Computed values

DFT-PBEsol run on intermetallic Au6AgBi5In4 [Fmmm, orthorhombic] (remark: doubtful: the cell and its end members may not have kept one structure) finished: formation energy referenced to the Pmmm phases of Au3Ag3In2 and Au3Bi3In2 = 27.73 meV per atom